Q: What does r2SCAN meta-GGA give for orthorhombic zinc tin nitride (space group Pna2₁)?
A: The distance between the nearest zinc and nitrogen atoms is 2.05 angstrom and the distance between the nearest tin and nitrogen atoms is 2.06 angstrom.

Task: estimate the r2SCAN meta-GGA result for TlCrGeS3 (space group P21/m).
Answer: distance between the nearest germanium and sulfur atoms 2.32 angstrom, distance between the nearest chromium and sulfur atoms 2.38 angstrom and distance between the nearest thallium and sulfur atoms 3.10 angstrom

Task: estimate the r2SCAN meta-GGA result for Y₃Pd₃Zn (space group Cmcm).
Answer: distance between the nearest palladium and zinc atoms 2.57 angstrom, first-neighbor distance r(Pd–Pd) 2.83 angstrom and distance between the nearest yttrium and palladium atoms 2.88 angstrom

Task: estimate the r2SCAN meta-GGA result for Ti₃PS₃ (space group I4₁32).
Answer: distance between the nearest titanium and phosphorus atoms 2.42 angstrom and distance between the nearest titanium and sulfur atoms 2.46 angstrom

Task: estimate the r2SCAN meta-GGA result for TiNi₂ZnAl₄ (space group I4/mmm).
Answer: distance between the nearest nickel and aluminum atoms 2.40 angstrom and distance between the nearest titanium and zinc atoms 2.77 angstrom

Q: What does r2SCAN+rVV10 give for La2YBi3 (space group P-3m1)?
A: The distance between the nearest yttrium and bismuth atoms is 3.19 angstrom and the distance between the nearest lanthanum and bismuth atoms is 3.29 angstrom.

Task: estimate the r2SCAN+U result for Li₂MnNpO₆ (space group P1).
Answer: distance between the nearest neptunium and oxygen atoms 1.89 angstrom, distance between the nearest manganese and oxygen atoms 1.90 angstrom and distance between the nearest lithium and oxygen atoms 1.95 angstrom

Task: estimate the r2SCAN meta-GGA result for AuSe2 (space group P21/m).
Answer: first-neighbor distance r(Se–Se) 2.43 angstrom and distance between the nearest gold and selenium atoms 2.48 angstrom

Q: What does r2SCAN meta-GGA give for BaAuIn2Si (space group I4mm)?
A: The distance between the nearest gold and silicon atoms is 2.46 angstrom, the distance between the nearest gold and indium atoms is 2.84 angstrom and the distance between the nearest barium and silicon atoms is 3.50 angstrom.

Q: What does r2SCAN meta-GGA give for SrCoZn (space group Imma)?
A: The first-neighbor distance r(Co–Co) is 2.64 angstrom, the distance between the nearest cobalt and zinc atoms is 2.79 angstrom and the distance between the nearest strontium and zinc atoms is 3.15 angstrom.

Task: estimate the r2SCAN+rVV10 result for RbNaThSe₃ (space group P2₁/m).
Answer: distance between the nearest thorium and selenium atoms 2.77 angstrom, distance between the nearest sodium and selenium atoms 2.93 angstrom and distance between the nearest rubidium and selenium atoms 3.30 angstrom

Task: estimate the r2SCAN meta-GGA result for NaTlPdF6 (space group P42nm).
Answer: distance between the nearest palladium and fluorine atoms 2.16 angstrom, distance between the nearest thallium and fluorine atoms 2.18 angstrom and distance between the nearest sodium and fluorine atoms 2.24 angstrom

Q: What does r2SCAN+rVV10 give for Tl2Pb3UTe6 (space group C2/m)?
A: The distance between the nearest uranium and tellurium atoms is 3.07 angstrom, the distance between the nearest lead and tellurium atoms is 3.13 angstrom and the distance between the nearest thallium and tellurium atoms is 3.32 angstrom.

Q: What does r2SCAN meta-GGA give for Ca₂Rh₃CuSb₄ (space group P-4m2)?
A: The distance between the nearest rhodium and antimony atoms is 2.59 angstrom, the distance between the nearest copper and antimony atoms is 2.63 angstrom and the distance between the nearest calcium and rhodium atoms is 3.40 angstrom.

Q: What does r2SCAN meta-GGA give for Zr₅Co₂Ni (space group I4/mcm)?
A: The first-neighbor distance r(Co–Co) is 2.41 angstrom, the distance between the nearest zirconium and cobalt atoms is 2.56 angstrom and the distance between the nearest zirconium and nickel atoms is 2.79 angstrom.

Q: What does r2SCAN+rVV10 give for CaYbI₄ (space group P2/m)?
A: The distance between the nearest ytterbium and iodine atoms is 3.11 angstrom and the distance between the nearest calcium and iodine atoms is 3.12 angstrom.